First-principles data

When CoCp(CO)2 adsorbed on bare Cu2O(111) (coverage 0.81 per nm², intact) is calculated with r2SCAN+rVV10 (remark: the surface is metastable, as it has a lower form; a bond of the surface opens), the shortest bond from adsorbate Co to surface Cu is 2.55 Å, the shortest bond from adsorbate C to surface Cu is 2.21 Å, the shortest bond from adsorbate O to surface Cu is 1.84 Å, the shortest bond from adsorbate C to surface O is 1.31 Å, the largest Δd(Co-C) on adsorption is 0.177 Å and the largest Δd(C-O) on adsorption is 0.139 Å.